| formula | theory | remark | density [g/cm³] | Young's modulus [GPa] | mean coordination of the cations | mean bond length [Å] | formation energy [eV/atom] |
|---|---|---|---|---|---|---|---|
| SiOxNy glass (O:N = 75:25) | r2SCAN+rVV10 | a learned potential made the glass | 2.400 | 94.4 | 3.98 | 1.661 | -2.37 |